- Rh<sub>2</sub>S<sub>3</sub> (R-3c, rhombohedral), P = 1.5 GPa: vdW-DF2 calculated minimum direct energy gap 0.747 eV [experiment: Rh2S3 (orthorhombic, Pbcn) at ambient pressure: band gap 0.8 eV (thermal gap)]
- MoSeTe (P-6m2, hexagonal): PBE+D3(BJ) calculated minimum direct energy gap 0.689 eV
- YAlO<sub>3</sub> (Cc, monoclinic): WC calculated minimum direct energy gap 3.809 eV
- double perovskite K<sub>2</sub>AgSbCl<sub>6</sub>: optB88-vdW calculated minimum direct energy gap 2.386 eV